DFT results

hydroxyl-covered monoclinic HfO2(-111) with OH densities of 2.3 nm⁻² (terminal) and 2.3 nm⁻² (bridging), F atom (in F5Mo; bonded to Mo; one of 2 alike) of the adsorbed product of the step O-H* + MoF6 → O-MoF5* + HF, surface coverage 0.76 nm⁻² by PBEsol ΔSCF on r²SCAN+rVV10 geometries (remark: not checked against measurements; the product may have lower forms) → F 1s binding energy shift relative to F bonded to Mo in gas-phase MoF6 -3.30 eV